Computed values

Within HSE06 on r²SCAN geometries, an O atom (bonded to 2 In and 1 Ga at 1.84 to 2.15 Å) in amorphous InGaZnO4 of low density (5.53 g/cm³) (defect-free, quenched sample 2) (remark: such values missed their lab check; a learned potential made the glass) is found to have a quadrupole coupling C_Q of ¹⁷O of 5.42 MHz.
Within LAK on r²SCAN geometries, an O atom (bonded to 3 In and 1 Zn; 3.24 Å from the defect) at interstitial H (charge -1; as H on metal; nearest metals In at 1.9 Å, In at 1.9 Å, Ga at 2.8 Å, Ga at 2.9 Å and In at 3.2 Å) in amorphous In-Ga-Zn oxide (In:Ga:Zn = 4:2:3) (remark: such values missed their lab check; a learned potential made the glass; usually not the lowest form at this charge) is found to have a quadrupole coupling C_Q of ¹⁷O of 3.88 MHz.
Within HSE06 on r²SCAN geometries, an O atom (bonded to 1 In and 2 Ga; 3.46 Å from the defect) at an O vacancy holding two H (charge +2; as one H on metal and a hydroxyl; the missing O was bonded to 1 Ga and 3 Zn; nearest metals Zn at 1.8 Å, Zn at 1.9 Å, Zn at 2.1 Å, Ga at 2.4 Å and In at 3.4 Å) in amorphous oxide with a metal composition of In:Ga:Zn = 1:2:1 (remark: such values missed their lab check; a learned potential made the glass) is found to have a quadrupole coupling C_Q of ¹⁷O of 3.58 MHz.
An O atom (bonded to 3 In at 2.06 to 2.15 Å) in glassy In$_2$O$_3$ (no defects, quench #1) was studied in r2SCAN (remark: such values missed their lab check; a learned potential made the glass), where its quadrupole coupling C_Q of ¹⁷O equals 5.19 MHz and its field-gradient asymmetry η equals 0.66.
An O atom (bonded to 2 Ga and 2 Zn at 1.91 to 2.17 Å) in amorphous oxide with a metal composition of In:Ga:Zn = 1:3:2 (no defects, quench #3) was studied in r2SCAN (remark: such values missed their lab check; a learned potential made the glass; the sign means little, as η is near 1), where its quadrupole coupling C_Q of ¹⁷O equals 2.97 MHz and its field-gradient asymmetry η equals 0.96.
Within r2SCAN, an O atom (bonded to 2 In and 1 Ga; 2.81 Å from the defect) at interstitial H (charge +1; as a hydroxyl; nearest metals Ga at 2.5 Å, In at 2.6 Å, In at 2.6 Å, Zn at 2.8 Å and In at 2.9 Å) in amorphous oxide with a metal composition of In:Ga:Zn = 2:1:1 (remark: such values missed their lab check; a learned potential made the glass; the sign means little, as η is near 1) is found to have a quadrupole coupling C_Q of ¹⁷O of 3.23 MHz and a field-gradient asymmetry η of 0.92.
Within LAK on r²SCAN geometries, an O atom (bonded to 2 Ga and 2 Zn at 1.89 to 2.15 Å) in amorphous oxide with a metal composition of In:Ga:Zn = 1:3:6 (no defects, quench #1) (remark: such values missed their lab check; a learned potential made the glass) is found to have a quadrupole coupling C_Q of ¹⁷O of -1.90 MHz.
An O atom (bonded to 3 Ga; 3.02 Å from the defect) at interstitial H (charge -1; as H on metal; nearest metals Ga at 1.6 Å, Ga at 2.1 Å, Ga at 2.8 Å, Ga at 2.8 Å and Ga at 3.5 Å) in amorphous Ga2O3 was studied in HSE06 on r²SCAN geometries (remark: such values missed their lab check; a learned potential made the glass; usually not the lowest form at this charge), where its quadrupole coupling C_Q of ¹⁷O equals 5.88 MHz.
An O atom (bonded to 1 In, 2 Ga and 1 Zn at 1.89 to 2.44 Å) in amorphous oxide with a metal composition of In:Ga:Zn = 1:1:2 (no defects, quench #4) was studied in r2SCAN (remark: such values missed their lab check; a learned potential made the glass), where its quadrupole coupling C_Q of ¹⁷O equals 5.27 MHz and its field-gradient asymmetry η equals 0.23.
An O atom (bonded to 1 In and 2 Ga at 1.82 to 2.22 Å) in amorphous InGaO_x (In/Ga = 1/5) (no defects, quench #2) was studied in r2SCAN (remark: such values missed their lab check; a learned potential made the glass), where its quadrupole coupling C_Q of ¹⁷O equals 5.17 MHz and its field-gradient asymmetry η equals 0.27.
Within r2SCAN, an O atom (bonded to 3 In and 1 Zn; 2.56 Å from the defect) at an O vacancy holding one H (charge -1; as H on metal; the missing O was bonded to 3 In and 1 Ga; nearest metals In at 1.6 Å, In at 1.7 Å, In at 2.5 Å, In at 3.3 Å and In at 3.4 Å) in amorphous oxide with a metal composition of In:Ga:Zn = 4:1:1 (remark: such values missed their lab check; a learned potential made the glass; it may ionize in a larger cell; metals trap two of the electrons, and in HSE06 such forms are almost never as stable as charge +1) is found to have a quadrupole coupling C_Q of ¹⁷O of -4.21 MHz and a field-gradient asymmetry η of 0.48.
Within HSE06 on r²SCAN geometries, an O atom (bonded to 3 In; 2.81 Å from the defect) at an O vacancy holding one H (charge +1; as H on metal; the missing O was bonded to 3 In; nearest metals In at 2.0 Å, In at 2.3 Å, In at 2.4 Å, In at 3.1 Å and In at 3.6 Å) in amorphous oxide with a metal composition of In:Ga:Zn = 10:1:1 (remark: such values missed their lab check; a learned potential made the glass) is found to have a quadrupole coupling C_Q of ¹⁷O of 4.53 MHz.
An O atom (bonded to 3 In and 1 Ga at 1.82 to 2.39 Å) in amorphous InGaO_x (In/Ga = 2/1) (no defects, quench #2) was studied in r²SCAN with semicore states (remark: such values missed their lab check; a learned potential made the glass), where its quadrupole coupling C_Q of ¹⁷O equals -2.27 MHz.
An O atom (bonded to 2 In and 2 Zn; 2.63 Å from the defect) at an O vacancy holding one H (charge +1; as H on metal; the missing O was bonded to 1 In and 3 Zn; nearest metals Zn at 1.9 Å, In at 2.1 Å, Zn at 2.3 Å, Zn at 2.8 Å and Zn at 3.2 Å) in amorphous InZnO_x (In/Zn = 1/3) was studied in r2SCAN (remark: such values missed their lab check; a learned potential made the glass), where its quadrupole coupling C_Q of ¹⁷O equals -1.96 MHz and its field-gradient asymmetry η equals 0.68.
An O atom (bonded to 3 In and 1 Zn; to 2 In and 1 Zn without the defect; 3.13 Å from the defect) at an O vacancy holding one H (charge -1; as H on metal; the missing O was bonded to 3 In and 1 Zn; nearest metals Zn at 1.7 Å, In at 2.1 Å, In at 2.4 Å, In at 2.5 Å and In at 3.5 Å) in amorphous In-Ga-Zn oxide (In:Ga:Zn = 3:1:2) was studied in HSE06 on r²SCAN geometries (remark: such values missed their lab check; a learned potential made the glass; it may ionize in a larger cell; metals trap two of the electrons, and in HSE06 such forms are almost never as stable as charge +1), where its quadrupole coupling C_Q of ¹⁷O equals 2.64 MHz.
An O atom (bonded to 1 In and 3 Zn; 3.82 Å from the defect) at interstitial H (charge -1; as a hydroxyl; nearest metals Zn at 2.5 Å, In at 2.6 Å, In at 2.6 Å, Ga at 2.7 Å and Zn at 2.9 Å) in amorphous In-Ga-Zn oxide (In:Ga:Zn = 5:1:6) was studied in r2SCAN (remark: such values missed their lab check; a learned potential made the glass; it may ionize in a larger cell; metals trap two of the electrons, and in HSE06 such forms are almost never as stable as charge +1), where its quadrupole coupling C_Q of ¹⁷O equals 1.19 MHz and its field-gradient asymmetry η equals 0.15.
Within LAK on r²SCAN geometries, an O atom (bonded to 4 In; 3.90 Å from the defect) at an O vacancy (charge 0; the missing O was bonded to 4 In; nearest metals In at 1.8 Å, In at 2.2 Å, In at 2.3 Å, In at 2.5 Å and In at 3.7 Å) in amorphous oxide with a metal composition of In:Ga:Zn = 5:1:3 (remark: such values missed their lab check; a learned potential made the glass) is found to have a quadrupole coupling C_Q of ¹⁷O of 2.12 MHz.